First-principles data

Formula & System & Method & Electronic density of states near the Fermi level (within about 0.2 eV) [states/eV per atom] \\
\hline
CrP$_2$ & film with its surfaces parallel to the (100) planes, approximately 7 Å thick, with W on the outermost Cr sites & HSE06 & 0.313 \\